Simulation summary

B2NP (Cm) | PET-OMat-S (machine-learned potential) | bulk modulus: 177 GPa
CrGeO3 (R-3) | DFT-HSE06 | net moment: 0.00 μB per atom
Cd3ZnSeTe3 (R3m), at 1 GPa | DFT-PBEsol | volume: 30.5 Å³ per atom
CaCuVF6 (P-31c) | DFT-r2SCAN | net moment: 0.22 μB per atom